{"formula": "8-layer WSe2 with AbA BcB CaC AbA BcB CaC AbA BcB stacking", "case": "sites lettered from the bottom, anions in capitals", "xc": "r²SCAN+rVV10", "remark": "not checked against measurements", "electrostatic potential offset of layer 8 relative to layer 7 (averaged over each layer's atoms, layers labelled from the bottom) [mV]": -54.3, "net electron transfer from layer 7 to the overlying layer 8 [×10¹² cm⁻²]": 1.48}